Compound, Space group, Case, Theory, Remark, Result
triclinic ordered Ga₀.₂Sc₀.₂Al₀.₆N, P1, -, DFT (PBEsol), -, Voigt–Reuss–Hill shear modulus 84.93 GPa; polycrystalline Young's modulus (Hill) 220.9 GPa; ω_max(Γ) of the simulation cell 689.2 cm^-1; GaAl₄N₅–GaSc₄N₅ mixing energy (I4̄ endmembers as reference) 33.53 meV atom⁻¹; Poisson's ratio (Voigt–Reuss–Hill average) 0.300; polycrystalline longitudinal sound velocity 8.751 km/s
triclinic Hg₂SiSeS₃, P1, -, WC, doubtful: it includes the strain energy of another functional's geometry, ΔHf -0.38 eV per atom
tetragonal ordered Mg₀.₈Zn₀.₂Se, I4/m, -, r2SCAN meta-GGA, -, calculated minimum direct band gap 1.897 eV
Sc3In3GaN7, R3m, "+1% biaxial strain in the (0001) plane, other dimensions held", r2SCAN meta-GGA, -, total energy per atom referenced to zero strain 3.661 meV atom⁻¹; mean in-plane stress (negative in compression) 4.921 GPa